{"formula": "ZrN", "sg": "P63/mmc", "xc": "DFT-r2SCAN", "crystal density [g/cm^3]": 7.23, "ΔE vs. competing phases [meV per atom]": -92, "cohesive energy [eV per atom]": 7.18, "density of states at the Fermi level [per eV per atom]": 0.10, "lab value": "ZrN (NaCl type, Fm-3m): cohesive energy = 7.48 eV per atom; ZrN (cubic, Fm-3m): density = 7.3 g/cm³ (293 K)"}
{"formula": "L12 PdFe₃", "case": "double counting: fixed, bands: r2scan, kelvin: 600, wavelength: 5000", "xc": "r²SCAN+DMFT at 600 K with a fixed double counting, paramagnetic, from the conductivity under 0.5 eV", "DMFT plasma frequency from the optical conductivity below 0.5 eV [eV]": 5.07}
{"formula": "monoclinic Ge₂SeS", "sg": "P2₁/m", "xc": "r²SCAN+D4", "heat of formation [eV per atom]": -0.25}
{"formula": "monoclinic SbTe₄", "sg": "C2/m", "xc": "G0W0 from r²SCAN", "inelastic lifetime τ of 2 eV electrons in the G0W0 approximation [fs]": 6.9, "G0W0 electron inelastic mean free path at 2 eV [nm]": 4.6, "G0W0 electron inelastic mean free path at 5 eV [nm]": 3.6, "τ_h at 2 eV (G₀W₀) [fs]": 6.9, "hot-hole inelastic mean free path λ_h at 2 eV from one-shot GW [nm]": 6.9}
{"formula": "trigonal Nb₄C₃O₂", "sg": "P3̄m1", "xc": "DFT-r2SCAN", "theoretical band-gap energy [eV]": 0.00}
{"formula": "triclinic HfY₇La₇BaO₂₄", "sg": "P1", "xc": "DFT-HSE06", "bandgap calculated with spin–orbit coupling (SOC) [eV]": 6.20}
{"formula": "tetragonal PdRhMg₄", "sg": "I422", "xc": "DFT-r2SCAN", "incompressibility [GPa]": 66}
{"formula": "monoclinic vanadium pentoxide (V₂O₅)", "sg": "C2/m", "xc": "Meep, on r²SCAN+rVV10 with the gap of HSE06", "WGP ER (λ = 248 nm) [dB]": 17.2, "transmittance of the wire-grid polariser at a wavelength of 248 nm [%]": 54}